Calculated properties

When VPt6Sn [P4/mmm] is calculated with r2SCAN, the shortest Pt–Pt distance is 2.74 Å, the first-neighbor distance r(V–Pt) is 2.74 Å and the first-neighbor distance r(Pt–Sn) is 2.80 Å. When NiZn2 [Cmcm] is calculated with r2SCAN, the first-neighbor distance r(Ni–Zn) is 2.51 Å and the shortest Zn–Zn distance is 2.53 Å. When K3SnAs3 [Cm] is calculated with r2SCAN+rVV10, the shortest As–As distance is 2.53 Å, the first-neighbor distance r(Sn–As) is 2.65 Å and the first-neighbor distance r(K–As) is 3.32 Å. We ran r2SCAN on Fe2Pd8Au [C2/m] and found that its first-neighbor distance r(Fe–Pd) is 2.62 Å and its first-neighbor distance r(Pd–Au) is 2.73 Å. We ran r2SCAN+rVV10 on RbTh2Se6 [Immm] and found that its shortest Se–Se distance is 2.73 Å, its first-neighbor distance r(Th–Se) is 2.97 Å and its first-neighbor distance r(Rb–Se) is 3.49 Å. When Na3Ca2TcO6 [C2/m] is calculated with r2SCAN, the first-neighbor distance r(Tc–O) is 1.96 Å, the first-neighbor distance r(Ca–O) is 2.32 Å and the first-neighbor distance r(Na–O) is 2.36 Å. We ran r2SCAN on FrCaAsO4 [P2_1/m] and found that its first-neighbor distance r(As–O) is 1.69 Å, its first-neighbor distance r(Ca–O) is 2.35 Å and its first-neighbor distance r(Fr–O) is 2.99 Å. We ran r2SCAN on CrPuO4(OH)2 [P-1] and found that its first-neighbor distance r(O–H) is 0.97 Å, its first-neighbor distance r(Pu–O) is 1.90 Å and its first-neighbor distance r(Cr–O) is 1.92 Å. When Sc3WRu4 [R-3m] is calculated with r2SCAN, the first-neighbor distance r(W–Ru) is 2.62 Å and the first-neighbor distance r(Sc–Ru) is 2.66 Å. When ZrRhCu [Imm2] is calculated with r2SCAN, the first-neighbor distance r(Zr–Cu) is 2.74 Å and the first-neighbor distance r(Zr–Rh) is 2.75 Å. We ran r2SCAN on CaLa2Mg [P4mm] and found that its first-neighbor distance r(Ca–Mg) is 3.45 Å, its first-neighbor distance r(La–Mg) is 3.49 Å and its shortest La–La distance is 3.70 Å. We ran r2SCAN+U on Na4Ni5O10 [P-1] and found that its first-neighbor distance r(Ni–O) is 1.87 Å and its first-neighbor distance r(Na–O) is 2.28 Å.